Computed values

When Ru2CoNiAl4 (space group Cmmm, orthorhombic) (under biaxial strain of -3% in the (001) plane, other dimensions fixed) is calculated with DFT-r2SCAN, the near-Fermi-level density of states (DOS, window half-width ≈ 0.2 eV) is 0.419 states/eV per atom, the strain energy is 36.66 meV/atom and the mean biaxial stress (tension positive) is -16.53 GPa. When Ni2CuAl3 (space group P4mm, tetragonal) (under uniaxial strain of +0.8% in the [001] direction) is calculated with LAK, the near-Fermi-level density of states (DOS, window half-width ≈ 0.2 eV) is 0.348 states/eV per atom.